compound; space group; case; theory; remark; result
(110) tetragonal WRu2Si surface; P4/mmm, no. 123; film thickness 8.1 Å; HSEsol+SOC; -; electron work function 4.84 eV
trigonal WMo2O8; P-3m1, no. 164; 2D form, 2 monolayers; HSE06 hybrid DFT; -; electron work function 6.03 eV
monoclinic ordered In1.5Al0.5NAs; Pm, no. 6; point defect As_In^× (site 2 of 6), 32-atom supercell; HSE06 hybrid DFT; -; DOS within ~0.4 eV of EF 0.038 states/eV per atom
trigonal Cs2PdTeO6; P-3m1, no. 164; -; GGA-PBEsol; without LO-TO splitting; highest Γ-point phonon frequency 675 1/cm
rhombohedral Au5Sn; R32, no. 155; point defect Co_Sn, substitution level 1/4; GGA-PBEsol; doubtful; DOS within ~0.4 eV of EF 0.469 states/eV per atom
monoclinic Ga6N3P2As; Pm, no. 6; -; r2SCAN+D3(BJ); -; DOS within ~0.4 eV of EF 0.026 states/eV per atom
rhombohedral Sc2Rh4ZnSn; R-3m, no. 166; point defect Al_Zn, substitution level 1/4; HSE06 hybrid DFT; doubtful: it includes the strain energy of another functional's geometry; energy of substitution -0.99 eV
MoSSe; -; point defect Cl_S in a sheet, substitution level 1/12; PET-OMat-S (machine-learned potential); -; energy of substitution 0.28 eV